With DFT-r2SCAN, we obtain for the (100) surface of Ta5Mo2 (I4/mmm) (6.4 Å film) a mean density of states in a window of roughly ±0.2 eV centred on EF of 0.852 states/eV per atom.
Calculations on the (100) surface of Ni5Sn (Cmmm) (7.3 Å film) with DFT-r2SCAN yield a net spin moment of 0.34 μB per atom.
Calculations on Ge₅Si₂C₉ (Pm) with DFT-PBEsol yield a formation energy per atom of 0.72 eV/atom.
Calculations on La₂Ag₄ZnAl₃ intermetallic (C222) with DFT-r2SCAN yield a mean density of states in a window of roughly ±0.4 eV centred on EF of 0.628 states/eV per atom.
Calculations on the (10-10) surface of MnIr3Al2 (P-3m1) (14.7 Å film) with DFT (LDA) yield a net spin moment of 0.62 μB per atom.
Calculations on the (010) surface of TiW₂NbO₈ (titanium tungsten niobium oxide) (Cmm2) (10.3 Å film) with DFT-HSE06 yield a mean density of states in a window of roughly ±0.2 eV centred on EF of 0.304 states/eV per atom.
Calculations on a neutral Ta-on-Sn antisite in TaSn2 (I4/mcm) (24-atom cell, Sn-rich) with DFT-PBEsol yield a formation energy E_f of 1.54 eV.
With CHGNet 0.3.0 (machine-learned potential), we obtain for ZnW₈N₉ (zinc tungsten nitride) (Cc) (middle pair) (remark: doubtful: the cell, or its vacuum, may be too small for this result) an energy of the pair relative to the two isolated defects of 0.206 eV.
Calculations on a (110)-oriented NbW₂Ge₂Si₄ surface (I4mm) (6.9 Å film) with HISS (remark: doubtful: it includes the strain energy of another functional's geometry) yield a γ_surf of 2.45 J m⁻².
Calculations on a (110)-oriented rutile MgF₂ surface (13.1 Å film) with DFT-PBEsol yield a conduction band minimum below the vacuum level of 2.98 eV.
With DFT-r2SCAN, we obtain for the (100) surface of CaYZn₄ intermetallic (Immm) (6.6 Å film) a work function of 3.33 eV.
Calculations on ScNb₂O₆ (scandium niobium oxide) (P2₁/c) with MS-B86bl (remark: doubtful: it includes the strain energy of another functional's geometry) yield a formation energy per atom of -2.76 eV/atom.
Calculations on ScZn₂Ga intermetallic (P4/mmm) with r2SCAN+SOC yield a mean density of states in a window of roughly ±0.4 eV centred on EF of 0.507 states/eV per atom.
Calculations on the (10-10) surface of RuIr₃ intermetallic (P6₃/mmc) (9.4 Å film) with DFT-r2SCAN yield a γ_surf of 2.75 J m⁻².
Calculations on a Si_Ga center (next to 1 As and 3 Sb) in Ga₂AsSb (Pmn2₁) (1 in 16) with DFT-r2SCAN (remark: doubtful) yield a substitution energy of 1.54 eV.
With SevenNet-l3i5 (machine-learned potential), we obtain for Cr₃B₂ (chromium boride) (P4/mbm) a formation energy per atom of -0.51 eV/atom.
Calculations on NiCu₇Zn₄ intermetallic (P-1) with DFT-r2SCAN yield a unit cell dimension a of 4.474 Å, a unit cell dimension b of 5.120 Å and a unit-cell edge length c of 6.776 Å.
With DFT-PBEsol, we obtain for the (10-10) surface of Ga₂AlSb₃ (gallium aluminum antimonide) (P6₃mc) (3.7 Å film) a γ_surf of 0.45 J m⁻².
Calculations on a Hg_In center in InGaP₂ (indium gallium phosphide) (R-3m) (1 in 8) with r2SCAN+D3(BJ) (remark: doubtful: the moment doesn't fit the electron count, so bands are partly filled on this k-mesh) yield a total magnetization of the cell of 0.532 μ_B and a largest atomic spin magnetic moment of 0.053 μ_B.
Calculations on La₅SnTe₄ (lanthanum tin telluride) (I4/m) with MACE-MPA-0 (machine-learned potential) yield a K0 of 51 GPa.
Calculations on a Fe_Ni center (15-fold site) in Ni₅B₃ (nickel boride) (Fmmm) (1 in 20) with DFT-PBEsol yield a unit cell dimension a of 7.266 Å, a unit cell dimension b of 7.272 Å, a unit-cell edge length c of 10.15 Å, a ⟨dNN⟩ (dopant site, 15-fold coordination) of 2.439 Å and a ΔV_atom/V_atom of -0.065 %.
With r2SCAN+SOC, we obtain for Ti substituting for Al in MoAl12 (Im-3) (8.33% Ti) a mean density of states in a window of roughly ±0.4 eV centred on EF of 0.459 states/eV per atom.
With GAM, we obtain for the (11-20) surface of MgZn₃Te₄ (magnesium zinc telluride) (P3m1) (8.7 Å film) an ionisation energy of 5.39 eV.
With DFT-PBEsol, we obtain for an I_S center (site 4 of 4) in RbIn₅S₈ (rubidium indium sulfide) (C2/m) (1 in 16) a substitution energy of 0.72 eV.
Calculations on Hf substituting for Nb in MgNb2Ir2 (P4/mbm) (1 in 12) with DFT-r2SCAN yield a mean density of states in a window of roughly ±0.4 eV centred on EF of 0.566 states/eV per atom.
Calculations on Ca substituting for Mg (next to 1 Al, 4 Cu and 8 Mg) in Mg2CuAl (P4mm) (1 in 16) with rMS-RPBEl yield a mean density of states in a window of roughly ±0.4 eV centred on EF of 0.345 states/eV per atom.
Calculations on a Fe_Pt center in SrMg₂Pt intermetallic (R3m) (1 in 8) with DFT-r2SCAN (remark: doubtful) yield a mean density of states in a window of roughly ±0.4 eV centred on EF of 0.557 states/eV per atom and a total magnetization of the cell of 2.807 μ_B.
With DFT-r2SCAN, we obtain for Ni₄Te₃SO₄ (I4mm) a calculated E_gap of 0.00 eV.
With MS-B86bl, we obtain for HfZr3Co4Ni4Zn4 (P-43m) a mean density of states in a window of roughly ±0.4 eV centred on EF of 0.710 states/eV per atom.
Calculations on Fe substituting for Pt in VPt3 (Pm-3m) (1 in 24) with PBEsol+DMFT yield a largest long-lived d-shell local moment in the paramagnetic state of 2.116 μ_B and a largest instantaneous d-shell moment m_inst of 2.537 μ_B.
With DFT-PBEsol, we obtain for a neutral Cu_Ca center (16-fold site) in Ca₃Pt₇Cu₂ intermetallic (C2/m) (36-atom cell) a mean density of states in a window of roughly ±0.4 eV centred on EF of 0.550 states/eV per atom.
Calculations on a neutral H interstitial in LaNiCu11 (P-1) (26-atom cell, from the pure elements) with DFT-PBEsol yield a formation energy E_f of -0.09 eV.